Computed values

DFT (r2SCAN) predicts that CoNi3Pt4 (I4/mmm) has a magnetic moment per atom of 0.78 μ_B/atom.
SOGGA gives Fe12NiPd3 (Pm-3m) a magnetic moment per atom of 2.16 μ_B/atom.